DFT results

Ag (Fm-3m), solute Bi atoms
functional: RPBE on r²SCAN geometries
remark: the same calculation in r2SCAN missed its lab check on differences between solutes
equilibrium activation energy of diffusion by vacancies, from its most stable site: 0.98 eV

Ti (P63/mmc), dissolved La
functional: optB86b-vdW on r²SCAN geometries
remark: the same calculation in r2SCAN missed its lab check on differences between solutes
equilibrium activation energy of diffusion by vacancies, from its most stable site: 2.26 eV

Zr (P6_3/mmc), solute Pd atoms
functional: PBEsol on r²SCAN geometries
remark: the same calculation in r2SCAN missed its lab check on differences between solutes
equilibrium activation energy of diffusion by vacancies, from its most stable site: 2.93 eV

Hf (P63/mmc), dissolved Ag
functional: r2SCAN
remark: this method missed its lab check on differences between solutes
equilibrium activation energy of diffusion by vacancies, from its most stable site: 3.38 eV

W (Im-3m), dissolved Hf
functional: optB86b-vdW on r²SCAN geometries
remark: the same calculation in r2SCAN missed its lab check on differences between solutes
equilibrium activation energy of diffusion by vacancies, from its most stable site: 4.97 eV